When Pd4Cu3As2 (P-3m1) is calculated with r2SCAN, the reflectivity at 450 nm is 47 %, the reflectivity at 550 nm is 51 %, the reflectivity at 633 nm is 51 % and the reflectivity at 650 nm is 53 %.
We ran r2SCAN on hexagonal Hf₆ZrTi₂ (P6/mmm) and found that its reflectivity at 450 nm is 55 %, its reflectivity at 550 nm is 58 %, its reflectivity at 633 nm is 55 % and its reflectivity at 650 nm is 55 %.
We ran r2SCAN on monoclinic Mg₈IrGa₂ (C2/m) and found that its reflectivity at 450 nm is 67 %, its reflectivity at 550 nm is 65 %, its reflectivity at 633 nm is 66 % and its reflectivity at 650 nm is 66 %.
When monoclinic Sr₄Pd₂Ga₃ (C2/m) is calculated with r2SCAN, the reflectivity at 450 nm is 46 %, the reflectivity at 550 nm is 61 %, the reflectivity at 633 nm is 63 % and the reflectivity at 650 nm is 64 %.
When rhombohedral NiPd₃Ga₄ (R3) is calculated with r2SCAN, the reflectivity at 450 nm is 53 %, the reflectivity at 550 nm is 59 %, the reflectivity at 633 nm is 59 % and the reflectivity at 650 nm is 58 %.
We ran r2SCAN on tetragonal BaPdZnGa₂ (I4̄m2) and found that its reflectivity at 450 nm is 49 %, its reflectivity at 550 nm is 53 %, its reflectivity at 633 nm is 63 % and its reflectivity at 650 nm is 63 %.
When tetragonal Pt₄CuZn (P4/mmm) is calculated with r2SCAN, the reflectivity at 450 nm is 58 %, the reflectivity at 550 nm is 66 %, the reflectivity at 633 nm is 69 % and the reflectivity at 650 nm is 69 %.
We ran r2SCAN on tetragonal ZrTaIr₆ (P4/mmm) and found that its reflectivity at 450 nm is 60 %, its reflectivity at 550 nm is 52 %, its reflectivity at 633 nm is 48 % and its reflectivity at 650 nm is 48 %.
We ran r2SCAN on TaNb2AlB8 (P6/mmm) and found that its reflectivity at 450 nm is 51 %, its reflectivity at 550 nm is 55 %, its reflectivity at 633 nm is 61 % and its reflectivity at 650 nm is 62 %.
We ran r2SCAN on rhombohedral CaY₂Ir₉ (R3̄m) and found that its reflectivity at 450 nm is 59 %, its reflectivity at 550 nm is 63 %, its reflectivity at 633 nm is 67 % and its reflectivity at 650 nm is 67 %.
When orthorhombic Mg₂Ag₅Au (Pbam) is calculated with r2SCAN, the reflectivity at 450 nm is 71 %, the reflectivity at 550 nm is 74 %, the reflectivity at 633 nm is 90 % and the reflectivity at 650 nm is 92 %.
When tetragonal La₃Ru₈P₈ (P4/mmm) is calculated with r2SCAN, the reflectivity at 450 nm is 45 %, the reflectivity at 550 nm is 46 %, the reflectivity at 633 nm is 44 % and the reflectivity at 650 nm is 44 %.
When orthorhombic Y₂Ir₅B₄ (Fmmm) is calculated with r2SCAN, the reflectivity at 450 nm is 48 %, the reflectivity at 550 nm is 49 %, the reflectivity at 633 nm is 50 % and the reflectivity at 650 nm is 50 %.
When orthorhombic YAg (Pnma) is calculated with r2SCAN, the reflectivity at 450 nm is 46 %, the reflectivity at 550 nm is 50 %, the reflectivity at 633 nm is 56 % and the reflectivity at 650 nm is 57 %.
We ran r2SCAN on orthorhombic SrMg₂Ag (Cmcm) and found that its reflectivity at 450 nm is 75 %, its reflectivity at 550 nm is 64 %, its reflectivity at 633 nm is 57 % and its reflectivity at 650 nm is 57 %.
When La4Sb2N (I4/mmm) is calculated with r2SCAN+rVV10, the reflectivity at 450 nm is 31 %, the reflectivity at 550 nm is 32 %, the reflectivity at 633 nm is 31 % and the reflectivity at 650 nm is 29 %.
We ran r2SCAN+rVV10 on monoclinic PtSbTe₄ (P2/m) and found that its reflectivity at 450 nm is 62 %, its reflectivity at 550 nm is 66 %, its reflectivity at 633 nm is 63 % and its reflectivity at 650 nm is 62 %.
We ran r2SCAN on orthorhombic Mg₂Pt₄Al₃ (Cmce) and found that its reflectivity at 450 nm is 54 %, its reflectivity at 550 nm is 62 %, its reflectivity at 633 nm is 67 % and its reflectivity at 650 nm is 68 %.
When cubic HfNbMnFe (F4̄3m) is calculated with r2SCAN, the reflectivity at 450 nm is 61 %, the reflectivity at 550 nm is 57 %, the reflectivity at 633 nm is 57 % and the reflectivity at 650 nm is 57 %.
We ran r2SCAN on orthorhombic Ca₃Rh₂Zn₉ (Immm) and found that its reflectivity at 450 nm is 56 %, its reflectivity at 550 nm is 67 %, its reflectivity at 633 nm is 69 % and its reflectivity at 650 nm is 69 %.
When CaIn3Bi4 (C2/m) is calculated with r2SCAN+rVV10, the reflectivity at 450 nm is 73 %, the reflectivity at 550 nm is 72 %, the reflectivity at 633 nm is 71 % and the reflectivity at 650 nm is 72 %.
When hexagonal BaPt₂ (P6/mmm) is calculated with r2SCAN, the reflectivity at 450 nm is 48 %, the reflectivity at 550 nm is 46 %, the reflectivity at 633 nm is 48 % and the reflectivity at 650 nm is 48 %.
We ran r2SCAN on monoclinic NiRuSi₂ (P2₁) and found that its reflectivity at 450 nm is 45 %, its reflectivity at 550 nm is 47 %, its reflectivity at 633 nm is 44 % and its reflectivity at 650 nm is 44 %.
When monoclinic Sr₃Pd₂Bi₄ (C2/m) is calculated with r2SCAN+rVV10, the reflectivity at 450 nm is 51 %, the reflectivity at 550 nm is 48 %, the reflectivity at 633 nm is 49 % and the reflectivity at 650 nm is 49 %.
We ran r2SCAN on MgNbZnIn (Pmmm) and found that its reflectivity at 450 nm is 44 %, its reflectivity at 550 nm is 47 %, its reflectivity at 633 nm is 49 % and its reflectivity at 650 nm is 48 %.
We ran r2SCAN on LaCuGe3 (Cmmm) and found that its reflectivity at 450 nm is 53 %, its reflectivity at 550 nm is 55 %, its reflectivity at 633 nm is 58 % and its reflectivity at 650 nm is 59 %.
We ran r2SCAN on orthorhombic CeRuB₂ (Pnma) and found that its reflectivity at 450 nm is 50 %, its reflectivity at 550 nm is 49 %, its reflectivity at 633 nm is 51 % and its reflectivity at 650 nm is 51 %.
We ran r2SCAN on BaRhSn4 (Cmcm) and found that its reflectivity at 450 nm is 57 %, its reflectivity at 550 nm is 60 %, its reflectivity at 633 nm is 62 % and its reflectivity at 650 nm is 63 %.
When tetragonal SrCu₂Al₉ (I4₁/amd) is calculated with r2SCAN, the reflectivity at 450 nm is 74 %, the reflectivity at 550 nm is 76 %, the reflectivity at 633 nm is 79 % and the reflectivity at 650 nm is 80 %.
We ran r2SCAN on monoclinic Ca₂PtAg (P2₁/m) and found that its reflectivity at 450 nm is 44 %, its reflectivity at 550 nm is 56 %, its reflectivity at 633 nm is 55 % and its reflectivity at 650 nm is 55 %.
When rhombohedral Sc₄Ni₂CuGa (R3̄m) is calculated with r2SCAN, the reflectivity at 450 nm is 46 %, the reflectivity at 550 nm is 37 %, the reflectivity at 633 nm is 33 % and the reflectivity at 650 nm is 34 %.
When monoclinic Nb₈C₃N₂ (C2/m) is calculated with r2SCAN, the reflectivity at 450 nm is 51 %, the reflectivity at 550 nm is 52 %, the reflectivity at 633 nm is 52 % and the reflectivity at 650 nm is 52 %.